DFT results

According to r2SCAN+rVV10//rev-vdW-DF2, the reaction HCOOH* → HCO* + OH* on Ru(0001) precovered with 3.1 Me-amd per nm² (1.59 nm² cell, Me-amd: N,N'-dimethylacetamidinate) (remark: not checked against measurements; an adsorbed state may be short-lived) has a reaction energy (each species adsorbed separately) of -0.91 eV. At the rev-vdW-DF2 level, cyclo[C(CH2CH3)CH2CH2CH2CH2]_ads → cyclo[C(CH2CH3)CH2CH2CH2CH]_ads + H_ads at the rhodium (100) surface (remark: not checked against measurements) shows a reaction energy (each species adsorbed separately) of -0.59 eV. At the optB88-vdW//rev-vdW-DF2 level, the reaction CHCHCCHCH* → CHCHCCH* + CH* on Ir(100) (remark: not checked against measurements) shows a reaction energy (each species adsorbed separately) of -0.03 eV. At the RPBE//rev-vdW-DF2 level, the dissociation of acac* to CH3CCHC(CH3)O* + O* on the Ni2Al3(10-11) surface with Al termination (acac: acetylacetonate) (remark: not checked against measurements) shows a reaction energy (each species adsorbed separately) of -1.31 eV. At the rev-vdW-DF2 level, the reaction ZrI* + H* → Zr* + HI* on Si-terminated ZrSi2(021) (axes c < a < b) (remark: this method puts whole depositions too far uphill) shows a reaction energy (each species adsorbed separately) of 2.39 eV. At the HSE06-D3(BJ)//r2SCAN+rVV10 level, the reaction O-InEt2* + NH3 → O-InEt(NH2)* + C2H6 (co-reactant's ligand exchange; following O-H* + InEt3 → O-InEt2* + C2H6; the grafted In is bonded to one O and one OH of the surface) on α-cristobalite SiO2(101) surface with 4.9 single silanol groups/nm² (calculated in a cell of 1.63 square nanometers) (remark: not checked against measurements) shows a reaction energy (from the separated reactants to the separated products) of -0.60 eV, a reaction energy (from the separated reactants to the separated products, at the best site found) of -0.66 eV, a reaction energy (from the separated reactants to the adsorbed products, before desorption) of -0.86 eV and a desorption energy of the gaseous product of 0.27 eV. At the RPBE//rev-vdW-DF2 level, the step in which adsorbed SiH4 and adsorbed I react to give adsorbed SiH3 and adsorbed HI on Si/Ti-terminated Ti5Si3(0001) (remark: not checked against measurements; the program warned about an electronic state) shows a reaction energy (each species adsorbed separately) of 2.31 eV. At the r2SCAN+rVV10//rev-vdW-DF2 level, MoH2* + H* → MoH* + H2* on Mo/Si-terminated tetragonal MoSi2(110) (remark: this method puts whole depositions too far uphill) shows a reaction energy (each species adsorbed separately) of 0.68 eV. At the r2SCAN+rVV10 level, the reaction O-H* + O-Zr(NEtMe)3* → (O)2Zr(NEtMe)2* + HNEtMe (later ligand exchange; following O-H* + Zr(NEtMe)4 → O-Zr(NEtMe)3* + HNEtMe; the grafted Zr is bonded to one O and one OH of the surface) on amorphous Ta2O5 with 4.7 OH per nm² (1.27 nm² cell) (remark: not checked against measurements; one patch of a glass that a learned potential made) shows a reaction energy (to the separated products, at the best site found) of -0.48 eV. At the rev-vdW-DF2 level, the surface reaction CH2C(O)CCHCHC_ads → CHC(O)CCHCHC_ads + H_ads on single-crystal Pt(111) (remark: not checked against measurements) shows a reaction energy (each species adsorbed separately) of -0.06 eV. At the rev-vdW-DF2//r2SCAN+rVV10 level, the etch step *TaF2 + *F → TaF3(g) (the Ta is an adatom, and takes F from the terrace) on Ta(110) bearing 7.3 terrace F per nm² (simulation cell with a 1.23 nm² cross-section parallel to the surface) (remark: not checked against measurements; a structure isn't fully relaxed) shows a reaction energy (to the separated products) of 3.65 eV, a desorption energy of the gaseous product of 2.93 eV and a desorption energy of the gaseous product (from its lowest adsorbed form found) of 3.16 eV. According to rev-vdW-DF2, HfI4(a) → HfI3(a) + I(a) on HfN(100)-Hf/N (remark: this method puts whole depositions too far uphill) has a reaction energy (each species adsorbed separately) of 0.51 eV. At the RPBE//rev-vdW-DF2 level, the reaction Al(dmap)(CH3)2* → Al(CH3)2* + dmap* on Al/Cu-terminated η2-CuAl(001) (axes b < c < a) (dmap: 1-dimethylamino-2-propoxide) (remark: this method puts whole depositions too far uphill) shows a reaction energy (each species adsorbed separately) of 0.14 eV. According to r2SCAN+rVV10//rev-vdW-DF2, the reaction Cu(hfac)(vtms)* → Cu(CF3C(O)CC(CF3)O)(vtms)* + H* on Al/Cu-terminated θ-CuAl2(101) (hfac: hexafluoroacetylacetonate, vtms: vinyltrimethylsilane, SiC5H12) (remark: this method puts whole depositions too far uphill; a bond is so stretched that an adsorbate may be little more than its pieces) has a reaction energy (each species adsorbed separately) of 0.02 eV. At the r2SCAN+rVV10//rev-vdW-DF2 level, dissociation of adsorbed Si2H6 into 2 SiH3* on Si-terminated NbSi2(10-12) precovered with 7.8 CH3O nm⁻² (1.53 nm² of surface per periodic cell) (remark: not checked against measurements; the surface itself rearranges; an adsorbed state may be short-lived; it may split as it lands; the layer rearranges into a higher form than its reference, and a lower one may exist) shows a reaction energy (each species adsorbed separately) of 0.16 eV. At the r2SCAN+rVV10//rev-vdW-DF2 level, the reaction Al(CH3)3* → Al(CH3)2* + CH3* on Al/Sc-terminated Al3Sc(111) precovered with 8.6 Cl per nm² (1.16 nm² cell) (remark: this method puts whole depositions too far uphill; the layer rearranges into a higher form than its reference, and a lower one may exist) shows a reaction energy (each species adsorbed separately) of -0.56 eV. According to r2SCAN on r2SCAN+rVV10 geometries, the reaction Si-H + H2 → Si-H + H2 of one molecule with one Si-H bond in amorphous silicon nitride with excess silicon and 13 at.% incorporated H (SiN:H, simulated as Si52N56H16) (for one typical 1.46 Å Si–H bond, with the attacked Si bonded to 1 H, 2 N and 1 Si, and the leaving H to 1 Si) (remark: the same calculation in r2SCAN+rVV10 missed its lab check on reaction energies; the glass is a bond-switching model; an exchange, so it measures only a rearrangement of the glass) has a reaction energy (from the free gas and the empty glass, with the by-product removed to the gas, negative if favourable) of 0.00 eV. At the r2SCAN+rVV10 level, the reaction La-O + H2S → La-SH + H-O of one molecule with one La-O bond in amorphous La2Si2O7 (at one 2.43 Å bond picked as typical, with the attacked La bonded to 6 O, and the leaving O to 1 Si and 2 La at angles of 116° and 136° to the bond) (remark: this method missed its lab check on reaction energies; a learned potential made the glass; other bonds change too; the search is unsure in glasses with a metal; the attacked bond doesn't fully break) shows a reaction energy (from the free gas and the empty glass, negative if favourable) of 1.24 eV. At the RPBE//r2SCAN+rVV10 level, the etch step (*N)SiF3 + HCl(g) → *NH + SiClF3(g) (HCl breaking the last Si-N back bond; once the site has reacted with 2 HF; the site also has a dative bond to *NH2) on β-Si3N4(10-10) slab capped with 4.5 NH2/nm² and 4.5 NH/nm² (computational cell spanning 1.32 nm² in the surface plane) (remark: not checked against measurements) shows a reaction energy (from the separated reactants to the separated products) of -0.58 eV. According to RPBE//rev-vdW-DF2, the reaction N2H4* → NH2NH* + H* on Mo(110) precovered with 1.1 PhMe per nm² (1.75 nm² cell) (remark: not checked against measurements) has a reaction energy (each species adsorbed separately) of -1.22 eV. According to rev-vdW-DF2, the surface reaction SiH2Cl2* → SiH2Cl* + Cl* on the (110) face of CsCl-type RuSi with mixed Ru–Si termination and 3.1 preadsorbed PF3 per nm² (0.97 nm² of surface per periodic cell) (remark: not checked against measurements; it may split as it lands) has a reaction energy (each species adsorbed separately) of 0.10 eV. At the HSE06-D3(BJ)//r2SCAN+rVV10 level, the reaction Si-H* + SiH3Me → Si-SiH2Me* + H2 (ligand exchange on a hydrogen-ended surface) on dimerized silicon (100)-(2×1) with one Si–H bond per dimer atom (calculated in a cell of 1.18 square nanometers) (remark: not checked against measurements; a state may be no true minimum) shows a reaction energy (from the separated reactants to the adsorbed products, before desorption) of -0.38 eV and a desorption energy of the gaseous product of 0.07 eV. According to RPBE//r2SCAN+rVV10, the ligand transfer O* + COF2 → O-COF* + F*, which hands F to a top Zr atom (originally bonded to 6 O) on pristine monoclinic ZrO2(-111) (simulation cell with a 1.33 nm² cross-section parallel to the surface) (remark: not checked against measurements; the ligand ends on another atom) has a reaction energy (from the separated reactants to the product) of -1.91 eV. At the rev-vdW-DF2 level, Mo(NH2)(PF3)5* → Mo(NH2)(PF3)4* + PF3* on the Mo/N-terminated β-Mo2N(001) surface (remark: this method puts whole depositions too far uphill) shows a reaction energy (each species adsorbed separately) of -2.59 eV. According to RPBE//r2SCAN+rVV10, the reaction F* + H* → HF(g) (recombinative desorption) at an adatom and the nearest rest atom (Ge-F and Ge-H) on otherwise clean adatom-terminated Si(111)(2×2) (cell cross-section 1.54 nm² parallel to the surface) (remark: not checked against measurements) has a reaction energy (to the separated products) of 0.95 eV, a reaction energy (to the adsorbed products, before desorption) of 1.30 eV and a desorption energy of the gaseous product of -0.35 eV. At the RPBE//r2SCAN+rVV10 level, the reaction SiH2Cl* → SiHCl* + H* (decomposition of an adsorbed fragment; the group's H moves to a surface Ge atom that is two bonds from its site, and its Si atom bonds to a surface Ge atom that is two bonds from its site) at the two atoms of one dimer (Ge-SiH2Cl and Sn-Cl) on otherwise uncovered germanium (001) surface with 2×1 periodicity (cell cross-section 2.56 nm² parallel to the surface) (remark: not checked against measurements; the reference surface relaxed to a lower form) shows a reaction energy (to the product, at the best site found) of -0.02 eV. At the optB88-vdW//rev-vdW-DF2 level, the reaction SiF2I2* → SiFI2* + F* on Ni/Si-terminated NiSi(010) (axes b < a < c) (remark: not checked against measurements) shows a reaction energy (each species adsorbed separately) of -1.18 eV. At the rev-vdW-DF2//r2SCAN+rVV10 level, the etch step ClF3(g) → Cl (on 4 Ni) + 3 F (each on 2 Ni) (ClF3 breaking its Cl-F bond) on bare Ni(100) surface (simulation cell with a 0.96 nm² cross-section parallel to the surface) (remark: not checked against measurements) shows a reaction energy (from the separated reactants to the product) of -9.52 eV. According to optB88-vdW//rev-vdW-DF2, Si2H6* → 2 SiH3* over Br-covered, Si-terminated TaSi2(10-12) at an Br density of 7.9 nm⁻² (1.53 nm² of surface per periodic cell) (remark: not checked against measurements; the surface itself rearranges; it may split as it lands; an adsorbed state may be short-lived; the layer has a lower arrangement that the search missed; may include a further rebuilding of the surface) has a reaction energy (each species adsorbed separately) of 1.47 eV. According to ωB97M-V//r2SCAN+rVV10, the ligand transfer F* + Zn(acac)2 → acac* + ZnF(acac), which hands acac to a top Zn atom (originally bonded to 4 F and 1 O) on fluorine-passivated wurtzite ZnO(10-10) with 11.9 fluorine atoms per nm² (simulation cell with a 1.34 nm² cross-section parallel to the surface) (remark: not checked against measurements; the surface is metastable, as it has a lower form) has a reaction energy (from the separated reactants to the separated products, in the surface's lowest form found) of -0.27 eV. According to HSE06-D3(BJ)//r2SCAN+rVV10, the etch step *GaF + *N + HF(g) + H2O(g) → *GaF-F + *N-H + H2O(g), where F is shared with Ga (HF splitting its H-F bond over GaF and N, with H2O as the proton's relay) on (0001) surface of GaN with an F : top-Ga ratio of 3 : 4 (N site, starting N-Ga bonds (Å): 1.95, 1.97, 1.98, 1.99, cell 1.05 nm²) (remark: not checked against measurements; other bonds change too; the polar slab has an unscreened field; the product isn't quite the equation's) has a reaction energy (from the separated reactants to the adsorbed products, before desorption) of -1.88 eV. At the r2SCAN+rVV10//rev-vdW-DF2 level, dissociation of adsorbed SiH3CH3 into adsorbed CH3 and SiH3 on the Si-terminated (111) surface of C54 TiSi2 carrying 5.9 I atoms per nm² (1.36 nm² of surface per periodic cell) (remark: not checked against measurements; the surface itself rearranges; the layer has a lower arrangement that the search missed) shows a reaction energy (each species adsorbed separately) of 0.17 eV.